Simulation summary

KP8 in P1 was studied in HSE06 with spin-orbit coupling, where its excess of the least direct gap over the band gap by HSE06 with spin-orbit coupling equals 0.03 eV and its narrowing of HSE06's band gap by spin-orbit coupling equals 0.00 eV.

Within HSE06 with spin-orbit coupling, LiZnSb in F-43m is found to have an excess of the least direct gap over the band gap by HSE06 with spin-orbit coupling of 0.46 eV and a narrowing of HSE06's band gap by spin-orbit coupling of 0.23 eV.

Within HSE06 with spin-orbit coupling, GeMoAsTe2 in P-3m1 is found to have an excess of the least direct gap over the band gap by HSE06 with spin-orbit coupling of 0.36 eV and a narrowing of HSE06's band gap by spin-orbit coupling of 0.06 eV.

HgMo₃Te₂Se₄ in P6̄m2, #187 was studied in HSE06 with spin-orbit coupling, where its excess of the least direct gap over the band gap by HSE06 with spin-orbit coupling equals 0.17 eV and its narrowing of HSE06's band gap by spin-orbit coupling equals 0.02 eV.

NH4In2I3 in P3m1 was studied in HSE06 with spin-orbit coupling, where its excess of the least direct gap over the band gap by HSE06 with spin-orbit coupling equals 0.04 eV and its narrowing of HSE06's band gap by spin-orbit coupling equals 0.27 eV.

Within HSE06 with spin-orbit coupling, Sn₂SeS in Pmn2₁, #31 is found to have an excess of the least direct gap over the band gap by HSE06 with spin-orbit coupling of 0.25 eV and a narrowing of HSE06's band gap by spin-orbit coupling of 0.03 eV.

Within HSE06 with spin-orbit coupling, K2PtAs2 in Cmcm is found to have an excess of the least direct gap over the band gap by HSE06 with spin-orbit coupling of 0.01 eV and a narrowing of HSE06's band gap by spin-orbit coupling of 0.01 eV.

Within HSE06 with spin-orbit coupling, beta-Ag₂HgI₄ is found to have an excess of the least direct gap over the band gap by HSE06 with spin-orbit coupling of 0.00 eV and a narrowing of HSE06's band gap by spin-orbit coupling of 0.30 eV.

CuAl₂Ge₂As₅ in C2, #5 was studied in HSE06 with spin-orbit coupling, where its excess of the least direct gap over the band gap by HSE06 with spin-orbit coupling equals 0.06 eV and its narrowing of HSE06's band gap by spin-orbit coupling equals 0.06 eV.

grumiplucite (Bi2HgS4) in C2/m was studied in HSE06 with spin-orbit coupling, where its excess of the least direct gap over the band gap by HSE06 with spin-orbit coupling equals 0.00 eV and its narrowing of HSE06's band gap by spin-orbit coupling equals 0.35 eV.

Within HSE06 with spin-orbit coupling, Rb₂TeS₄ in C2/m, #12 is found to have an excess of the least direct gap over the band gap by HSE06 with spin-orbit coupling of 0.13 eV and a narrowing of HSE06's band gap by spin-orbit coupling of 0.05 eV.